compound  system  functional  remark  result
the reaction Pt(MeCp)(CH3)3* + H* → Pt(CH3)3* + MeCpH* on Si-terminated PtSi(011) (axes b < a < c)  MeCpH: 1-methylcyclopentadiene  rev-vdW-DF2  this method puts whole depositions too far uphill  ΔE_rxn (species adsorbed separately) -2.07 eV
decomposition of surface-bound CHCHCHCCCHO to surface-bound CHCHCHCCCO and hydrogen adatom on Ru(10-11)  -  harmonic transition-state theory on optB88-vdW//rev-vdW-DF2  the same calculation in rev-vdW-DF2 missed its lab check on barriers  log10(kf/s⁻¹) at 200 °C 3.3; log10(kf/s⁻¹) at 300 °C 5.2; log10(kf/s⁻¹) at 400 °C 6.5; log₁₀(k_−1/s⁻¹), reverse step, per site with θ = 1 for each reacting adsorbate, T = 300 °C 5.8